Simulation summary

formula	space group	case	functional	result
Cd2SnGeP2Sb2	C2, no. 5	-	LMBJ	mh* (harmonic average over directions) 0.109 m0
LiZrRhSn	F-43m	-	GGA-PBEsol	mh* (harmonic average over directions) 0.937 m0; VRH shear modulus G 72.14 GPa; VRH Young's modulus 184.1 GPa; C11 200.3 GPa; C12 104.8 GPa
Cd6MgZnS6Se2	Fmm2, no. 42	(010) biaxial strain, ε = +3.6%	GGA-PBEsol	mh* (harmonic average over directions) 0.285 m0; total energy per atom referenced to zero strain 17.40 meV/atom; average in-plane stress (tensile positive) 3.285 GPa
Ca4ZnS5	R-3m, no. 166	in the unit cell of Ca4ZnSe5	GGA-PBEsol	mh* (harmonic average over directions) 0.553 m0